Calculated properties

Mg3NiAl3Ge2 [P-62m] by r2SCAN meta-GGA => worst-axis resistivity scaling figure of merit ρ0 × λ 31.8 ×10⁻¹⁶ Ω m²
TaTi5C6 [No. 12] by r2SCAN meta-GGA => worst-axis resistivity scaling figure of merit ρ0 × λ 15.8 ×10⁻¹⁶ Ω m²
NiSiAsP2 [Cm] by r2SCAN meta-GGA => worst-axis resistivity scaling figure of merit ρ0 × λ 21.4 ×10⁻¹⁶ Ω m²
Sc7Co2Te2 [Imm2] by r2SCAN meta-GGA => worst-axis resistivity scaling figure of merit ρ0 × λ 313 ×10⁻¹⁶ Ω m²
In2Mg3Sc3 [No. 38] by r2SCAN meta-GGA => worst-axis resistivity scaling figure of merit ρ0 × λ 80.2 ×10⁻¹⁶ Ω m²
AlPtTa [No. 107] by r2SCAN meta-GGA => worst-axis resistivity scaling figure of merit ρ0 × λ 30.5 ×10⁻¹⁶ Ω m²
TiZrCS [No. 187] by r2SCAN meta-GGA => worst-axis resistivity scaling figure of merit ρ0 × λ 57.1 ×10⁻¹⁶ Ω m²
TmMnGe [Pnma] by r2SCAN meta-GGA => worst-axis resistivity scaling figure of merit ρ0 × λ 59.7 ×10⁻¹⁶ Ω m²
Nb4TiHf [No. 2] by r2SCAN meta-GGA => worst-axis resistivity scaling figure of merit ρ0 × λ 10.4 ×10⁻¹⁶ Ω m²
RuSc3C3 [No. 63] by r2SCAN meta-GGA => worst-axis resistivity scaling figure of merit ρ0 × λ 37.6 ×10⁻¹⁶ Ω m², current spin polarisation P 28 %
La2CoCuGa [P21/m] by r2SCAN meta-GGA => worst-axis resistivity scaling figure of merit ρ0 × λ 50.5 ×10⁻¹⁶ Ω m²
La2CuGeN [P21/m] by r2SCAN meta-GGA => worst-axis resistivity scaling figure of merit ρ0 × λ 91.0 ×10⁻¹⁶ Ω m²